Simulation summary

When an ordered monolayer of the aminosilane C15H35NOSi (O-H* + R-SiMe2(NMe2) → O-SiMe2R* + HNMe2, R = 11-hydroxyundecyl) on α-quartz SiO2(0001) surface with a geminal silanol density of 9.7 nm⁻² (packing density 3.25 molecules/nm², 2 per supercell) is calculated with r2SCAN+rVV10 on rev-vdW-DF2 geometries (remark: this kind of calculation missed its lab check; such changes were mostly too negative), the change in work function on coating (the step in the vacuum level, with no band bending) is -0.93 eV.
When the reactant complex (RC) for the ligand-exchange reaction MoO2Cl2 + AlH3 → MoH(O)2Cl + AlH2Cl in the gas phase (multiplicity = 1) is calculated with ωB97X-D3(BJ), the entropy at 298 K and 1 bar relative to the separated reactants is -145.9 J/(mol K), the Mo-Al distance (additional bond between the two reactants) is 2.81 Å, the Mo-Al Mayer bond order (additional bond between the two reactants) is 0.26, the O-Al distance (additional bond between the two reactants) is 1.81 Å, the O-Al Mayer bond order (additional bond between the two reactants) is 0.75 and the total Hirshfeld charge on the first reactant's atoms is -0.07 e.
We ran r2SCAN-D4//ωB97X-D3(BJ) on the protonolysis reaction AlF3(g) + HI(g) → AlF2I(g) + HF(g) and found that its reaction enthalpy at 298 K is 38.4 kJ/mol.
We ran r2SCAN+rVV10//rev-vdW-DF2 on CH3C(CH)(CH3)NH2 on Ir(111) (remark: the same calculation in rev-vdW-DF2 missed its lab check) and found that its formation energy (against CH4(g), NH3(g) and H2(g)) is 1.67 eV.
We ran r2SCAN+rVV10 on one triplet O2 molecule in methyl-terminated OSG (SiCOH) with Me/Si = 1.0 (Si22C22O33H66 cell) (at the migration bottleneck of one glass model, centred 1.19 Å from the nearest atom before gas insertion, tightest contact 2.53 Å from guest O to host H) (remark: not checked against measurements; the glass is a bond-switching model; the search can miss sites where the gas takes an electron or reacts; what the saddle joins is unconfirmed; one of the path's saddles is unconfirmed, so the barrier may be too low; the top is approximate, as no saddle converged) and found that its barrier to permeation (highest point of the easiest path through the glass, relative to the free gas) is 0.07 eV, its barrier to diffusion (highest point of the easiest path through the glass, relative to the lowest site) is 0.29 eV and its zero-point correction to the barrier to permeation is 0.02 eV.
When the reaction HfCl3(NC4H8)(g) + e⁻ → HfCl2(NC4H8)⁺(g) + Cl(g) + 2e⁻ (ligand: pyrrolidino) is calculated with ωB97M-V//ωB97X-D3(BJ) (remark: not checked against measurements), the thermochemical threshold energy at 0 K is 12.02 eV.
When an O atom (of a hydroxyl; neighbours Ga at 1.90 Å (which has 4 O), Ga at 2.15 Å (5 O); H at 0.970 Å; 0.97 Å from the defect) at interstitial H (charge +1; as a hydroxyl; nearest metals Ga at 2.4 Å, Ga at 2.6 Å, Ga at 2.6 Å, Ga at 3.1 Å and Ga at 3.4 Å) in non-crystalline Ga2O3 is calculated with r2SCAN with a full core hole (remark: such values missed their lab check; a learned potential made the glass; includes a lasting rearrangement of the glass), the shift of the onset of the O K-edge absorption (relative to the same atom without the defect) is 1.60 eV and the shift of the centroid of the O K-edge absorption (relative to the same atom without the defect) is 0.49 eV.
When the anatase polymorph of TiO2 doped substitutionally with 2 La (for Ti) and interstitially with 2 Li per 8 formula units (most stable ordering identified (P-1), optimized at zero stress, undistorted anatase axes labeled so that a ≤ b, single-domain state at 0 K and fixed strain) is calculated with GGA-PBEsol (remark: the same calculation in r2SCAN+rVV10 missed its lab check; the anatase cell is partly reconstructed), the permittivity between fields of ±1 MV/cm (along a) is 54.9, the polarization induced by 1 MV/cm (along a) is 4.77 μC/cm² and the energy density stored at 1 MV/cm (along a) is 2.41 J/cm³.
We ran r2SCAN+rVV10 on the reaction Hf-O + H2O → Hf-OH + H-O of one molecule with one Hf-O bond in glassy Hf2Si2O5N2 (single typical site: bond length 2.11 Å, Hf under attack with 4 O and 2 N neighbors, departing O with 1 Si and 2 Hf neighbors at 97° and 100° to the bond) (remark: barely checked against measurements; a learned potential made the glass; other bonds change too; probably about 0.2 eV too low, to judge by coupled cluster on molecules; the search is unsure in glasses with a metal; includes the molecule's move from another atom, where it may react more easily; the attacked bond doesn't fully break; a higher saddle may lie on the way) and found that its activation barrier (from the molecule's lowest state beside the bond) is 1.77 eV.
We ran PBE0-D3(BJ) on the gas-phase reaction Hf(MeCp)2Me(OMe) + NH3 → Hf(MeCp)2(NH2)(OMe) + CH4 and found that its magnitude of the transition state's imaginary frequency is 1308 cm-1, its N-H distance in the transition state (breaking bond) is 1.318 Å, its Hf-C distance in the transition state (breaking bond) is 2.568 Å, its C-H distance in the transition state (forming bond) is 1.381 Å and its Hf-N distance in the transition state (forming bond) is 2.303 Å.
Experimentally, Pt (Fm-3m) has a work function of 5.4 eV. When a (557)-oriented surface of Pt (Fm-3m) (miscut from (111), without reconstruction) is calculated with LDA on rescaled PBEsol geometries (remark: not checked against measurements), the work function is 6.0 eV.
When C2H5(ads) → CH3CH(ads) + H(ads) on Si-terminated tetragonal MoSi2(112) is calculated with rev-vdW-DF2 (remark: the barrier may be too low, as DFT didn't follow the whole path), the C-H distance in the transition state (breaking bond) is 1.74 Å, the magnitude of the transition state's imaginary frequency (rigid slab) is 731 cm-1, the net Bader charge on the adsorbate in the transition state is -1.07 e and the zero-point correction to the forward barrier is -0.16 eV.
When Ge on Al's site next to a vacancy of O in α-Al2O3 (R-3c) (charge -2, spin 1/2, about C1 symmetry, nucleus: Ge with 2 O at 2.13 to 2.41 Å and 2 Al at 2.34 to 2.36 Å, part of the defect and with the most spin) is calculated with r2SCAN on HSE06 geometries (remark: the isotropic part lacks core polarization), the isotropic ⁷³Ge hyperfine coupling a is -417 MHz and the axial ⁷³Ge hyperfine coupling b (A∥ = a + 2b) is -27.6 MHz.
We ran ωB97M-V/SMD//B3LYP-D4 on Si-Si bond cleavage in Si(OH)3-SiH3 (a cluster model of silicon) by HF in aqueous solution (microsolvated by 2 extra waters, 1 mol/L etchant, associative route) (remark: this method missed its lab check) and found that its Gibbs energy of the reactant complex relative to the separated reactants (25 °C) is 20.5 kJ/mol, its Gibbs energy of the first transition state relative to the separated reactants (Si-F forms and 2 H transfers, 25 °C) is 56.2 kJ/mol, its Gibbs energy of the intermediate relative to the separated reactants (adduct, 25 °C) is 50.9 kJ/mol, its Gibbs energy of the second transition state relative to the separated reactants (Si-Si breaks and 2 H transfers, 25 °C) is 83.1 kJ/mol and its Gibbs energy of the product complex relative to the separated reactants (25 °C) is -120.7 kJ/mol.
We ran BEEF-vdW on rev-vdW-DF2 geometries on an ordered monolayer of the alcohol C8H18O (R-OH → RO* + ½ H2, R = octyl) on clean copper (111) surface (packing density 4.55 molecules/nm², 1 per supercell) (remark: not checked against measurements) and found that its reaction energy per molecule (from the uncoated surface and the gas, negative if favourable) is -0.36 eV and its work function of the uncoated surface is 4.98 eV.
We ran GGA-PBEsol on random substitution of titanium by silicon in TiSi (Pnma) (defect-to-lattice-site ratio 3.1:100, corresponding to 6% of the titanium positions) and found that its density of states at the Fermi level is 0.40 states/(eV atom).
When vacancy-compensated Zn-doped Pca2₁ ZrO2, Zn on 6.25% of cation sites and vacancies on 3.12% of O sites (mechanically free, single SQS configuration Zr30Zn2O62, uniform polarization flip, spacer layers turn polar and polar layers turn into spacers) is calculated with HSE06 on r2SCAN+rVV10 geometries, the calculated band gap (at the transition state) is 5.2 eV.
When an O dangling bond (backed by one Al) with F in place of the O (charge 0; 0.8 Å into the amorphous Al2O3 from the interface; nearest its centre are F at 0.0 Å, Al at 1.7 Å and H at 2.5 Å) in a stack of amorphous Al2O3 on single-layer MoS2 is calculated with PBEsol on HSE06+D3(BJ) geometries (remark: atoms' shifts narrowly missed their lab check; one small model of the interface), the initial-state O 1s binding-energy shift caused by the defect (one atom 4.3 Å from the defect's centre) is -0.02 eV.
When a Ga atom (bonded to 4 O; to 5 O without the defect; 2.93 Å from the defect) at an O vacancy (charge +2; the missing O was bonded to 1 Ga and 3 Zn; nearest metals Zn at 2.1 Å, Zn at 2.6 Å, Zn at 2.7 Å, Ga at 2.9 Å and In at 3.5 Å) in non-crystalline InGaZnO4 is calculated with HSE06 on r2SCAN geometries (remark: such values missed their lab check; a learned potential made the glass), the quadrupole coupling C_Q of ⁷¹Ga is -26.5 MHz.
When the gas-phase ion-pair formation e⁻ + GeMe3(iPr) → GeMe2(iPr)⁺ + CH3⁻ + e⁻ is calculated with r2SCAN-D4//ωB97X-D3(BJ) (remark: not checked against measurements), the thermochemical threshold energy at 0 K is 9.54 eV.
When the open step along [1-100] on the (0001) surface of Ru (P63/mmc) (unreconstructed, one layer high, from the vicinal (11-28) surface with terraces 5.4 Å wide, mean of two alternating steps) is calculated with GGA-PBEsol, the lowering of the step energy by relaxation (per period) is 187 meV, the number of missing neighbours per period (within 3.15 Å, beyond the terraces') is 4, the step period is 4.65 Å and the step height is 2.12 Å.
We ran r²SCAN on P on Se's site next to a vacancy of Se in 2H-WSe2 (P63/mmc) (2H polytype, at the measured lattice, charge -1) and found that its Bader charge of W (one atom 1.9 Å from the defect's centre) is 0.89 e, its Bader charge of Se (mean over 2 atoms 2.7 Å from the defect's centre) is -0.56 e, its Bader charge of W (one atom 2.9 Å from the defect's centre) is 0.91 e, its Bader charge of W (one atom 3.0 Å from the defect's centre) is 1.04 e, its Bader charge of W (one atom 3.6 Å from the defect's centre) is 0.90 e and its Bader charge of Se (one atom 3.7 Å from the defect's centre) is -0.53 e.
When perovskite SrZrO3 ((001) film at -1% biaxial strain, space group P21/m, pseudocubic axes a ≤ b) is calculated with LDA (remark: the same calculation in r2SCAN+rVV10 missed its lab check; r2SCAN+rVV10 missed a lab check of how strain shifts anatase's soft mode), the soft-mode frequency along a is 158 cm-1, the soft-mode frequency along b is 124 cm-1, the soft-mode frequency along c is 158 cm-1, the soft-mode share of the ionic permittivity along a is 0.16, the soft-mode share of the ionic permittivity along b is 0.31 and the soft-mode share of the ionic permittivity along c is 0.13.
When a two-atom system of uncharged C and Cs in free space (lowest state identified, atoms colliding head-on, vs. initial relative kinetic energy) is calculated with scalar-relativistic Hartree-Fock (remark: not checked against measurements), the distance of closest approach (at 1000 eV) is 0.4425 Å and the distance of closest approach (at 3000 eV) is 0.2789 Å.